Computed values

| Compound | Case | Method | Remark | Result |
|---|---|---|---|---|
| Pt thermal ALD process PtF6/1,3-cyclohexadiene on Pt(111) | doses: 10 Pa for 2 s then 100 Pa for 10 s, with 5 s purges, chd: 1,3-cyclohexadiene | a mean-field microkinetic model on optB88-vdW//rev-vdW-DF2 (worse than guessing on published processes) | this model missed its lab check; no growth of Pt, with solid PtF4 favoured; that may be false, as this functional puts deposition too far uphill | net Pt atom uptake per ALD cycle at 100 °C 0.00 atoms/nm² |
| thermal ALD of PtSi on Si-terminated PtSi(011) (axes b < a < c) from Pt(CH3)2(cod), then SiH3CH3 | doses: 10 Pa for 2 s then 100 Pa for 10 s, with 5 s purges, cod: 1,5-cyclooctadiene | a mean-field microkinetic model on rev-vdW-DF2 (worse than guessing on published processes) | this model missed its lab check; growth from the precursor alone may be false; the model has no sink for the precursor's carbon, so any that stays limits growth; saturation is unsure, as dense layers rebuild the surface; no growth of PtSi; that may be false, as this functional puts deposition too far uphill | net Pt atom uptake per ALD cycle at 200 °C 0.00 atoms/nm²; net Si atom uptake per ALD cycle at 200 °C 0.00 atoms/nm² |